Calculated properties

Within r²SCAN+rVV10, the etch step (*Ge)2GeBr2 + HBr(g) → (*Ge)GeBr3 + *GeH (HBr breaking the Ge-Ge back bond; once the site has reacted with 1 Br2) on germanium (100) surface in the 2×1 reconstruction with one bromine atom at each end of every dimer (1.28 nm² surface cell) (remark: this method missed its lab check on barriers; includes the strain of a crowded layer; one ligand starts as a bridge to another atom; other bonds change too) is found to have an activation barrier (from the adsorbed state) of 2.11 eV, a transition-state energy (relative to the separated reactants) of 1.91 eV and a reverse barrier of 0.37 eV.

Within HSE06 ΔSCF on r²SCAN+rVV10 geometries, an N atom (in C2H7InNO; bonded to 2 C and In, and to Ga of the surface) of the adsorbed product of the step O-In(NMe2)2* + H2O → O-In(NMe2)(OH)* + HNMe2 (earlier: In(NMe2)3 monomer binds at O-H and loses NMe2 as HNMe2) on amorphous InGaZnO4 with a surface OH density of 6.9 nm⁻² (coverage = 0.86/nm2) (remark: its lab check passed, but had no case like this; one small patch, and a learned potential made the glass; the surface is metastable, as it has a lower form; the product may have lower forms) is found to have a core-level N 1s binding energy (from the vacuum level of the adsorbate-free surface, calibrated to one measured line) of 403.91 eV.

the gas-phase reaction SiH2Me2 + NH3 → SiH2Me(NH2) + CH4 was studied in transition-state theory on r²SCAN-D4//PBE0-D3(BJ) (remark: not checked against measurements; the barrier from the reactants' complex may be much higher), where its log10 of the rate per molecule in s⁻¹ under 100 Pa of the co-reactant (200 °C) equals -18.4, its log10 of the rate per molecule in s⁻¹ under 100 Pa of the co-reactant (300 °C) equals -14.7 and its log10 of the rate per molecule in s⁻¹ under 100 Pa of the co-reactant (400 °C) equals -12.0.

Within scalar-relativistic MP2, an isolated system of one neutral aluminum atom and one neutral lanthanum atom (lowest-lying state found, measured from the free-atom dissociation limit) (remark: not checked against measurements) is found to have an interaction energy (0.6 Å apart) of 782.7 eV, an interaction energy (0.7 Å apart) of 472.0 eV, an interaction energy (0.8 Å apart) of 295.3 eV, an interaction energy (0.9 Å apart) of 195.9 eV, an interaction energy (1 Å apart) of 136.8 eV and an interaction energy (1.1 Å apart) of 97.90 eV.

HCOOH on EtCp-precovered Ru(0001) (1.9 EtCp/nm²) (surface cell area 1.59 nm²) was studied in rev-vdW-DF2 (remark: this method missed its lab check on clean surfaces), where its adsorption energy (negative if bound) equals -0.75 eV.

Within r²SCAN with HSE06 band edges, Fe substituting for Si (Fe_Si) in orthorhombic disilicon dinitride oxide [Cmc21] (dopant-favourable growth limit, (Δμ_Fe, Δμ_Si) = (0, -1.69) eV with respect to the elements) (remark: an unsure finite-size correction; not checked against measurements) is found to have a formation energy with Fermi level at valence band top (charge -2) of 10.53 eV, a formation energy with Fermi level at valence band top (charge -3) of 17.47 eV and a formation energy with Fermi level at valence band top (charge -4) of 24.43 eV.

boron- and yttrium-codoped wurtzite AlN, with 4.17% and 4.17% of cation sites occupied, respectively (fully relaxed, single Al44B2Y2N48 SQS) was studied in r²SCAN+rVV10 (remark: this method missed its lab check), where its optical permittivity perpendicular to c equals 4.38 and its optical permittivity along c equals 4.54.

Within r²SCAN, a freestanding [110]-oriented nanowire, 0.61 nm in diameter, of tetragonal titanium trialuminide [I4/mmm] (D022 structure, 10 atoms per repeat, as Al7Ti3) (remark: this method missed its lab check on elements' work functions; magnetic here, unlike the bulk, perhaps spuriously) is found to have a work function of 4.01 eV.